r²SCAN predicts that KHSe [R3m, No. 160] has a C13 of 9.75 GPa, a C33 of 18.48 GPa, a C44 of 10.96 GPa, a Voigt-Reuss-Hill Poisson ratio ν_VRH of 0.318, a polycrystalline longitudinal sound velocity of 2.972 km/s and a transverse elastic wave velocity in the polycrystal of 1.534 km/s.
rVV10 gives Ag2WSe4 [I-42m, No. 121] a C13 of 15.28 GPa, a C33 of 26.50 GPa, a C44 of 12.55 GPa and a Voigt-Reuss-Hill Poisson ratio ν_VRH of 0.272.